DFT results

When MnCoCaGe2 (I-4m2) is calculated with r²SCAN (remark: doubtful; without LO-TO splitting), the highest Γ-point phonon frequency is 283 1/cm.
When vanadia (P-1) (P = 12 GPa) is calculated with r²SCAN, the longest O bond length in the first coordination shell is 2.008 Å and the relative change in volume ΔV/V_0 is -14.77 %.
When CdZrN2 (R-3m) is calculated with DFT-LDA, the softest optical mode frequency at q = 0 (negative if unstable) is 80.62 1/cm.
We ran MACE-MPA-0 (machine-learned potential) on Hg5S4Te (P3m1) and found that its bulk modulus K is 43 GPa.
When Sn4S7Te (R3m) is calculated with GGA-PBEsol, the ΔH_f is -0.38 eV per atom.
When MoWS3Se (P3m1) (uniaxial [0001] strain of +2.4%) is calculated with DFT-LDA, the atomic volume is 17.9 Å³ per atom.
When RuFeSi8 (Cmmm) is calculated with BEEF-vdW, the atomic volume is 15.0 Å³ per atom.
We ran PBE0 on Cd2Pb2S3Te (Cm) (uniaxial [010] strain of +0.8%) (remark: doubtful: the step to a band edge, which was taken from another method's bands, may not hold here) and found that its calculated band gap is 2.04 eV.
When CuRuIrTi (Pmmm) is calculated with vdW-DF-C09, the ΔH_f is -0.36 eV per atom.
When PdPtYLa (Amm2) is calculated with HSEsol, the calculated band gap is 0.00 eV.
We ran r²SCAN+rVV10 on ZnFeCo2 (P4/mmm) and found that its D(E) averaged from about 0.2 eV below to about 0.2 eV above E_F is 0.498 states/eV per atom, its mean Fermi velocity ⟨v_F⟩ is 3.911 10⁵ m/s, its degree of spin polarisation around E_F is -47.99 % and its largest local magnetic moment (spin contribution) is 2.989 μ_B.
We ran HSE on Ga4NP2Sb (R3m) and found that its atomic volume is 20.0 Å³ per atom.